DFT results

DFT-PBEsol predicts that randomly distributed substitutional Sn on Ir sites in Ir (Fm$\bar{3}$m) (12.0 defects per 100 lattice sites) has a typical distance from Sn to the nearest Sn of 2.98 Å, a typical distance from Sn to the nearest Ir of 2.70 Å and a typical distance from Ir to the nearest Ir of 2.67 Å.